Simulation summary

freestanding HfO2 membrane with (-101) faces and 8 cation layers, derived from the monoclinic P21/c polymorph, surface loading of 5 H2O for every 35 Å² of each face by r2SCAN+rVV10 (remark: not checked against measurements) → mean cation Bader charge QB in cation layer 1 from the surface, averaged over the upper and lower faces 2.65 e, mean cation Bader charge QB in cation layer 2 from the surface, averaged over the upper and lower faces 2.65 e, mean cation Bader charge QB in cation layer 3 from the surface, averaged over the upper and lower faces 2.65 e, mean cation Bader charge QB in cation layer 4 from the surface, averaged over the upper and lower faces 2.65 e
vacuum-separated ZrO2 (010) slab containing 6 cation planes and constructed from the nonpolar orthorhombic structure (space group Pbcn), top and bottom surfaces each with 1 H2O added per 26 Å², Miller indices of the 5.0 × 5.6 × 5.2 Å cell by r2SCAN+rVV10 (remark: not checked against measurements; the Pbcn crystal isn't quite a minimum; it may have no barrier to the lower form; only metastable) → mean cation Bader charge QB in cation layer 1 from the surface, averaged over the upper and lower faces 2.65 e, mean cation Bader charge QB in cation layer 2 from the surface, averaged over the upper and lower faces 2.68 e, mean cation Bader charge QB in cation layer 3 from the surface, averaged over the upper and lower faces 2.69 e